DFT results

[PBEsol] AgPd2Sb, (110) slab, around 9 Å in thickness, indices relative to the ordered structure's axes (remark: doubtful): density of electronic states g(E) within roughly 0.2 eV on either side of the Fermi level = 0.501 states/eV per atom
[rev-vdW-DF2] Hf4C3N, (110) slab, ~11 Å slab cut parallel to {100} of the cubic parent structure, with Ge occupying the outermost C sites: density of electronic states g(E) within roughly 0.2 eV on either side of the Fermi level = 0.324 states/eV per atom
[HSEsol] Ir3CoSi2 [Pmc21], (110) surface, 6.9 Å film: density of electronic states g(E) within roughly 0.2 eV on either side of the Fermi level = 0.335 states/eV per atom, spin polarization near the Fermi level = 1.06 %, largest local magnetic moment (spin contribution) = 2.099 Bohr magnetons
[EV93] ErPdAsP [P4/nmm]: density of electronic states g(E) within roughly 0.2 eV on either side of the Fermi level = 1.187 states/eV per atom, spin polarization near the Fermi level = -41.72 %, largest local magnetic moment (spin contribution) = 2.591 Bohr magnetons
[HISS] Al2Zn3Mg2, (010) slab, ca. 10 Å thick, in the ordered crystal's own setting, outermost Mg sites occupied by Ag (remark: doubtful): density of electronic states g(E) within roughly 0.2 eV on either side of the Fermi level = 0.349 states/eV per atom
[HSE03] MoTaS2Te2 [Pm], two-dimensional (2D) nanosheet, layer count 3: density of electronic states g(E) within roughly 0.2 eV on either side of the Fermi level = 0.448 states/eV per atom
[HSE06] AuAsTe [C2/m]: density of electronic states g(E) within roughly 0.2 eV on either side of the Fermi level = 0.181 states/eV per atom
[SOGGA] GaRh2CaSi [P4/nmm]: density of electronic states g(E) within roughly 0.2 eV on either side of the Fermi level = 0.355 states/eV per atom
[WC] AlIn2Sb3 [Pmmn], (001) slab, film 10.5 angstroms in thickness: density of electronic states g(E) within roughly 0.2 eV on either side of the Fermi level = 0.370 states/eV per atom
[HSE06] Al4GaCo5 [P4/mmm], (110) slab, film 8.0 angstroms in thickness: density of electronic states g(E) within roughly 0.2 eV on either side of the Fermi level = 0.311 states/eV per atom
[HSEsol] AlCu2Ag [Pmmn]: density of electronic states g(E) within roughly 0.2 eV on either side of the Fermi level = 0.273 states/eV per atom
[r2SCAN] MgB [R-3m], (11-20) surface, 7.8 Å film: density of electronic states g(E) within roughly 0.2 eV on either side of the Fermi level = 0.274 states/eV per atom
[r2SCAN] CuGdGe [P6_3/mmc], (11-20) slab, film 8.4 angstroms in thickness: density of electronic states g(E) within roughly 0.2 eV on either side of the Fermi level = 0.329 states/eV per atom, spin polarization near the Fermi level = 40.90 %, largest local magnetic moment (spin contribution) = 7.112 Bohr magnetons
[LDA] D019 WIr3 [P63/mmc], (10-10) surface, 9.5 Å film: density of electronic states g(E) within roughly 0.2 eV on either side of the Fermi level = 0.629 states/eV per atom
[HSE06] Cr3B2 [P4/mbm], (101) slab, film 7.6 angstroms in thickness: density of electronic states g(E) within roughly 0.2 eV on either side of the Fermi level = 0.434 states/eV per atom
[PBEsol] AlIn2La6 [P-62m]: density of electronic states g(E) within roughly 0.2 eV on either side of the Fermi level = 1.331 states/eV per atom, Voigt–Reuss–Hill shear modulus = 11.12 GPa, E_VRH = 30.75 GPa, elastic stiffness constant C11 = 56.86 GPa, elastic stiffness constant C12 = 43.90 GPa, elastic stiffness constant C13 = 36.00 GPa
[mBEEF] RuRh3 [Pm-3m], (111) surface, 8.7 Å film (remark: doubtful): density of electronic states g(E) within roughly 0.2 eV on either side of the Fermi level = 1.310 states/eV per atom
[HSE06] YPtAg [Cmcm], (010) surface, 19.0 Å film: density of electronic states g(E) within roughly 0.2 eV on either side of the Fermi level = 0.355 states/eV per atom
[PBEsol] L12 Ni3Ge [Pm-3m], (111) surface, 6.1 Å film: density of electronic states g(E) within roughly 0.2 eV on either side of the Fermi level = 1.279 states/eV per atom
[HSE06] Zn2Au2La [I4/mmm], (100) slab, film 8.2 angstroms in thickness: density of electronic states g(E) within roughly 0.2 eV on either side of the Fermi level = 0.437 states/eV per atom
[vdW-DF] ScLa2, (110) slab, approx. thickness 10 Å, Ag instead of the outermost La: density of electronic states g(E) within roughly 0.2 eV on either side of the Fermi level = 1.308 states/eV per atom
[PBEsol] In2Ag2Au3 [C2/m], (001) slab, film 13.2 angstroms in thickness: density of electronic states g(E) within roughly 0.2 eV on either side of the Fermi level = 0.307 states/eV per atom
[r2SCAN] InAu2SnBi [C2/m], (010) surface, 4.4 Å film (remark: doubtful): density of electronic states g(E) within roughly 0.2 eV on either side of the Fermi level = 0.399 states/eV per atom
[PBEsol] ZrHf2Mg [P4mm], (110) slab, film 6.6 angstroms in thickness: density of electronic states g(E) within roughly 0.2 eV on either side of the Fermi level = 1.265 states/eV per atom
[SOGGA] Ir2CuO6 [P42/mnm], (100) surface, 8.9 Å film: density of electronic states g(E) within roughly 0.2 eV on either side of the Fermi level = 0.649 states/eV per atom
[PBEsol] Rh5Cr2, (001) slab, thickness ≈ 10 Å, indexed as {11-23} in the underlying hexagonal cell, Ni substituted for the outermost Rh: density of electronic states g(E) within roughly 0.2 eV on either side of the Fermi level = 1.286 states/eV per atom, spin polarization near the Fermi level = 5.69 %, largest local magnetic moment (spin contribution) = 2.505 Bohr magnetons
[LDA] WSi [P4/nmm], (100) surface, 11.0 Å film: density of electronic states g(E) within roughly 0.2 eV on either side of the Fermi level = 0.516 states/eV per atom
[HSE06] InNi2CoSb [P-6m2]: density of electronic states g(E) within roughly 0.2 eV on either side of the Fermi level = 0.599 states/eV per atom
[PBEsol] InTiHfN [P-3m1], (11-20) slab, film 7.9 angstroms in thickness (remark: doubtful): density of electronic states g(E) within roughly 0.2 eV on either side of the Fermi level = 0.591 states/eV per atom
[HSE06] WMo6 [I4/mmm]: density of electronic states g(E) within roughly 0.2 eV on either side of the Fermi level = 0.396 states/eV per atom
[rMS-RPBEl] MgZrAg [P4/nmm], (101) surface, 12.6 Å film: density of electronic states g(E) within roughly 0.2 eV on either side of the Fermi level = 0.579 states/eV per atom
[PBEsol] FeMn2 [C2/m], (100) slab, film 8.6 angstroms in thickness (remark: doubtful): density of electronic states g(E) within roughly 0.2 eV on either side of the Fermi level = 1.285 states/eV per atom, spin polarization near the Fermi level = -0.15 %, largest local magnetic moment (spin contribution) = 2.392 Bohr magnetons